- SiO2 (I41/amd): DFT (PBE) E − E(P41212) 181.8 meV atom⁻¹